DFT results

monoclinic Ag2B2Te3Se (C2) by SevenNet-l3i5 (machine-learned potential) => bulk modulus 40 GPa
LiCa2NS (P4/mmm) by PET-MAD-S 1.6+D3(BJ) (machine-learned potential) => bulk modulus 70 GPa
rhombohedral Al5P3As2 (R3m) by PET-MAD-S 1.6 (machine-learned potential) => bulk modulus 74 GPa
orthorhombic Al4N3P (Pmm2) by HSE => bulk modulus 163 GPa
monoclinic SnGe2Se6 (C2/c) by GGA-PBEsol => bulk modulus 19 GPa
Be2Cd4SeTe5 (P3m1) by GGA-PBEsol => bulk modulus 47 GPa
TaPt2Ni (I4/mmm) by EAM (force field) (remark: doubtful: it relaxed to a cell whose proportions differ from the given one's by over 8%) => bulk modulus 213 GPa
La6Te4SO (C2/m) by GGA-PBEsol => bulk modulus 71 GPa
MoRu3Ge2 (P4/mmm) by PET-OMAD-S (machine-learned potential) => bulk modulus 248 GPa
orthorhombic Ni6VTi (Cmmm) by GGA-PBEsol => bulk modulus 228 GPa
B2Al3P2As3 (R3m) by GGA-PBEsol => bulk modulus 92 GPa
cubic Mg4Te3O (P-43m) by SevenNet-0 (machine-learned potential) => bulk modulus 46 GPa
monoclinic NiCo2VTa2 (C2/m) by PET-OMat-S (machine-learned potential) => bulk modulus 214 GPa
Cs2ZnSi (Cmcm) by GGA-PBEsol => bulk modulus 15 GPa
cubic BaSiF6 (Fm-3m) by PBEsol+D3 => bulk modulus 49 GPa
tetragonal Ru2TiGe (P4/mmm) by GAM => bulk modulus 221 GPa
Ca2LaNbO6 (R-3) by GGA-PBEsol => bulk modulus 130 GPa
tetragonal BiIn4Sb2Se (I-42m) by SevenNet-0 (machine-learned potential) => bulk modulus 33 GPa
hexagonal MoZrSi (P-62m) by GGA-PBEsol => bulk modulus 188 GPa
Ta5WCN5 (P3m1) by SevenNet-0 (machine-learned potential) => bulk modulus 300 GPa
MnNi2Al3 (P4/mmm) by GGA-PBEsol => bulk modulus 162 GPa
rock-salt GaAs (Fm-3m) by GGA-PBEsol => bulk modulus 83 GPa; vs measured: GaAs (F-43m): bulk modulus 74.66 GPa (298 K, isothermal)
rhombohedral ZnCd4S3Te2 (R3m) by SevenNet-0+D3(BJ) (machine-learned potential) => bulk modulus 50 GPa
orthorhombic ZnAsI (Cmcm) by rVV10 => bulk modulus 27 GPa